Simulation summary

Pb$_{4}$Zr$_{3}$TiO$_{12}$ (PZT 75/25) in Pm, monoclinic
functional: DFT-r2SCAN
electronic permittivity by r2SCAN: 5.69

LiCuAl$_{2}$Se$_{4}$ in I$\bar{4}$, tetragonal
functional: DD-r2SCANH with spin-orbit coupling
computed band gap: 3.5 eV

Ba3Y2O6 in Cmce
functional: DFT-r2SCAN
energy of formation: -3.2 eV per atom

Al$_{10}$C$_{3}$N$_{6}$ in R3m, rhombohedral
functional: DFT-r2SCAN
energy of formation: -1.1 eV per atom

NaAlP$_{2}$S$_{6}$ in C2, monoclinic
functional: r2SCAN+rVV10
net moment: 0.0 μB per atom

Rh5Cu in P4/mmm, (101) surface
functional: DFT-r2SCAN
surface energy: 2.5 J/m²

HfZr2V2MnGe3 in Pmmn
functional: DFT-r2SCAN
energy of formation: -0.7 eV per atom

ThHfO$_{4}$ in C2/c, monoclinic
functional: DFT-r2SCAN
static permittivity: 20